First-principles data

DFT (LDA) predicts that Nb3TeS5 (P31m) (on the lattice of Zr3TeS5) has a N(E) within ~0.2 eV of EF of 0.865 states/eV per atom.
DFT-PBEsol gives tetragonal Mg3BN3 (P4/mmm) (+1.5% (100) biaxial strain, out-of-plane dimension fixed) (remark: without LO-TO splitting) a highest optical phonon frequency at Γ of 1717 cm-1.
HSE06+D3 gives triclinic C6H6In2F2O4 (P-1) a calculated smallest direct gap of 4.492 eV.
DFT-r2SCAN gives tetragonal Hf2RuPdP2 (P-4m2) a bulk modulus B0 of 168 GPa.
r²SCAN+rVV10 predicts that monoclinic MoPt2Se5Te (Cm) (+1.5% strain along [010], no Poisson relaxation) has an average nearest-neighbor distance ⟨dNN⟩ of 2.485 Å, a shortest Mo–X distance (X in the first shell) of 2.385 Å and a maximum distance from Mo to its first-shell neighbors of 3.084 Å.
PET-OMat-S (machine-learned potential) gives LiPtNiGa (F-43m) a cell volume per atom of 12.8 Å³ per atom.
PBEsol+DMFT gives trigonal Nb2Co (P-3m1) (ε_biax = -2% in the (0001) plane) a largest long-lived d-shell local moment in the paramagnetic state of 0.621 Bohr magnetons, a max. d-shell μ_inst of 1.747 Bohr magnetons and a quasiparticle mass enhancement factor m*/mb of 1.758.
EAM (force field) predicts that monoclinic Ta5Au (C2/m) (remark: doubtful: it relaxed to a cell whose proportions differ from the given one's by over 8%) has a bulk modulus B0 of 171 GPa.
DFT-r2SCAN gives tetragonal ZrSiS4 (I4_1/amd) (at 2 GPa) a cell volume per atom of 20.8 Å³ per atom.
DFT-HSE06 gives rhombohedral TaTi3Si4C8 (R3m) (at 8 GPa) a calculated band-gap energy of 0.00 eV.
DFT-r2SCAN gives tetragonal ScRh5Sb (P4/mmm) a crystal density of 9.905 g/cm3, an average nearest-neighbor distance ⟨dNN⟩ of 2.674 Å, an a of 3.947 Å, a unit-cell edge length c of 7.332 Å and a mean first-shell distance at the Rh site of 2.745 Å.
DFT-HSE06 predicts that orthorhombic GaAl3P2Sb2 (Amm2) has a maximum distance from P to its first-shell neighbors of 2.437 Å.
DFT-PBEsol gives monoclinic ZnSc2SnN4 (Pm) (keeping the ZnGa2SnN4 lattice) a CBM effective mass of 0.24 m_e.
PET-OMat-S (machine-learned potential) predicts that tetragonal FeCoPt4Ni4 (P4mm) has a bulk modulus B0 of 194 GPa.
In the lab, unstrained Co2FeSi (L2_1 Heusler, Fm-3m) shows a saturation moment per atom of 1.5 μB. PBEsol+SOC gives full-Heusler Co2FeSi (uniaxial strain ε = -1.5% along [111]) a magnetic moment of 1.29 μB per atom.
optB86b-vdW gives trigonal ReSnS2Se2 (P-3m1) a magnetic moment of 0.15 μB per atom.
SCAN predicts that monoclinic LiSeAsS (Cm) (remark: doubtful) has a hole effective mass (harmonic mean over directions) of 0.322 m_e.
r²SCAN+SOC predicts that hexagonal CaInSb (P6_3/mmc) (at 2 GPa) has a cell volume per atom of 27.4 Å³ per atom.
DFT-r2SCAN predicts that tetragonal Pb5S2SeTe2 (I4mm) (ε_biax = +1.6% in the (110) plane) has a perpendicular strain ε⊥ along the (110) normal of -0.396 %.
PBEsol+SOC predicts that tetragonal FeRhPt (P4/nmm) has a magnetic moment of 0.97 μB per atom.
As measured, SiO2 (amorphous) has an electron mass of 0.5 m_e (film, tunnelling effective mass, thermally grown thin oxide, Fowler-Nordheim tunnelling). MVS gives α-quartz SiO2 (+4.5% [0001]/[11-20] shear strain) (remark: doubtful: the differences between the cells may be largely numerical noise or rounding) a CBM effective mass of 0.52 m_e.
DFT-HSE06 predicts that B6P3BiSb2 (P3m1) (remark: doubtful) has a calculated smallest direct gap of 0.901 eV.
DFT-r2SCAN gives tetragonal Cu3BiS4 (I-42m) an a of 5.469 Å, a unit-cell edge length c of 10.81 Å, a crystal density of 5.424 g/cm3 and an average nearest-neighbor distance ⟨dNN⟩ of 2.321 Å.
r²SCAN+SOC predicts that Ru4PtGa5 (P4/mmm) has a formation enthalpy of -0.39 eV atom⁻¹.
MACE-MPA-0+D3(BJ) (machine-learned potential) predicts that rhombohedral Mg3Hg2SeTe4 (R3m) has a cell volume per atom of 32.7 Å³ per atom.
DFT-r2SCAN gives MgPtNiIn (F-43m) (at 4 GPa) a N(E) within ~0.2 eV of EF of 0.487 states/eV per atom and an average Fermi velocity of 6.976 10⁵ m/s.
HSE06+D3(BJ) gives triclinic C12H10Cl2HgN2O4 (P-1) (at 2 GPa) (remark: doubtful) a hole effective mass (harmonic mean over directions) of 1.693 m_e.
DFT-r2SCAN gives trigonal GeSn11 (P31m) (+1.5% [0001]/[1-100] shear strain) an average nearest-neighbor distance ⟨dNN⟩ of 2.762 Å, a shortest Ge–X distance (X in the first shell) of 2.670 Å and a maximum distance from Ge to its first-shell neighbors of 2.680 Å.
SevenNet-0 (machine-learned potential) gives tetragonal KCuC2 (P4/mmm) a frequency of the lowest Γ-point optical mode (negative values denote imaginary frequencies) of 60.87 cm-1.
PBEsol+SOC gives tetragonal Ge9Sn (I-4) a N(E) within ~0.2 eV of EF of 0.017 states/eV per atom.
PET-OMat-S (machine-learned potential) gives tetragonal VRu8 (I4/mmm) a formation enthalpy of 0.05 eV atom⁻¹.
HISS gives monoclinic YMn3Zn9 (C2/m) (remark: not the ground state) a calculated band-gap energy of 0.00 eV.